Computed values

CoNiFe₂ [Imm2] / LDA (VWN) / net magnetic moment: 1.5 μB/atom
Mn₂SSe₂, 2D slab, bilayer, parallel stacking, Se over S / DFT-LDA / density of states within about 0.2 eV of the Fermi level: 0.808 states/eV per atom / spin polarisation near the Fermi level: 14.09 % / largest spin moment on one atom: 2.994 μB / binding energy of the two layers: 0.373 J/m²
Ti₂AlInN [P2/m], superlattice period 1 + 1 / r²SCAN / formation energy: -0.9 eV/atom
MoPd₃ [I4/mmm] / r²SCAN / density of states within about 0.4 eV of the Fermi level: 0.760 states/eV per atom
Ti₄CrWGa₄ [P4/m] / r²SCAN / density of states within about 0.4 eV of the Fermi level: 0.571 states/eV per atom / spin polarisation near the Fermi level: -16.48 % / largest spin moment on one atom: 3.511 μB
ordered LaAuAl₀.₅In₀.₅Ga₂ [Pmm2], superlattice period 2 + 2 / HSE / formation energy: -0.7 eV/atom
TaWS₄ [R3m], superlattice period 1 + 1 / HSE06+D3(BJ) / computed band gap: 0.0 eV
Ce₂CuAgO₂S₂ [P2₁/m], superlattice period 2 + 2 / HSE / largest spin moment on one atom: 0.953 μB